| Formula | Space group | Case | Functional | Result |
|---|---|---|---|---|
| rhombohedral arsenic | - | free-standing 2D crystal, number of layers: 1 | PBE+D3(BJ) | mean nearest-neighbour distance 2.491 Å; thickness excluding van der Waals radii 1.398 Å; unit cell dimension a 3.571 Å |
| rhombohedral ordered In₀.₅Ga₀.₅BiO₃ | No. 146 | - | WC | formation energy per atom -1.46 eV atom⁻¹ |
| monoclinic N8 Si3 Zr3 | No. 6 | - | PBE | formation energy per atom -1.10 eV atom⁻¹ |
| monoclinic Ag4 Na2 S3 | No. 12 | - | PBEsol | computed E_gap 0.00 eV |